Simulation summary

Formula; Symmetry; System; Functional; Remark; Result
NbMoTi2Si4; Pmm2; -; r²SCAN; -; "volumetric mass density 5.535 g/cc; mean nearest-neighbour distance 2.592 Å; lattice parameter a 3.289 Å; b 7.842 Å; lattice parameter c 4.617 Å; mean distance d_avg of the 12 nearest atoms from the Mo site 2.809 Å"
BiNiO3; P4mm; -; PW91; doubtful: it includes the strain energy of another functional's geometry; E_f -0.92 eV/atom
Zr2TiSSe5; Cm; +2% uniaxial deformation along [010]; r2SCAN+D3(BJ); -; calculated minimum direct energy gap 0.475 eV
MnPdPtCo; P4mm; -; LDA; doubtful: it includes the strain energy of another functional's geometry; E_f 0.13 eV/atom